Computed values

rev-vdW-DF2 gives Zn(C2H5)* + IrCl3* → Zn(C2H5)Cl* + IrCl2* on Ir(111) a transition-state Ir–Cl bond length for the bond being broken of 2.56 Å, a d(Zn–Cl) at the transition state for the incipient bond of 4.26 Å, a ν‡ (magnitude of the imaginary frequency, fixed slab) of 107 1/cm, a net Bader charge of the adsorbate at the transition state of -0.26 e and a ΔE$_{ZPE}$‡ for the forward reaction of -0.03 eV.